DFT results

Formula & Space group & System & Theory & Result \\
\hline
TaAgGa$_{2}$ & No. 123 & - & rSCAN & heat of formation -0.06 eV/atom \\
Ga$_{2}$S$_{2}$Te & No. 109 & biaxially strained by +1.5% in the (110) plane & DFT-r2SCAN & lattice constant a 7.158 angstrom; lattice parameter c 10.38 angstrom; ρ$_{calc}$ 4.137 g/cm³; average nearest-neighbour interatomic distance 2.358 angstrom; minimum first-shell coordination distance d$_{min}$ of Te 2.562 angstrom; d$_{max}$ from Te to its first coordination shell 2.562 angstrom \\